Computed values

Ge6Mn6Zr in P6/mmm
functional: DFT-r2SCAN
bare plasma frequency ωpl: 1.57 eV
rms band velocity at the Fermi level: 2.34 ×10⁵ m/s
bulk resistivity × electron mean free path: 50.3 ×10⁻¹⁶ Ω m²
minimum plasma energy ħω_p: 1.36 eV
maximum plasma energy ħω_p: 1.94 eV
best-axis ρλ: 34.5 ×10⁻¹⁶ Ω m²

Al3Ba3Ga2 in P63/mmc
functional: DFT-r2SCAN
bare plasma frequency ωpl: 2.61 eV
rms band velocity at the Fermi level: 3.93 ×10⁵ m/s
bulk resistivity × electron mean free path: 31.3 ×10⁻¹⁶ Ω m²
minimum plasma energy ħω_p: 2.37 eV
maximum plasma energy ħω_p: 2.72 eV
best-axis ρλ: 30.6 ×10⁻¹⁶ Ω m²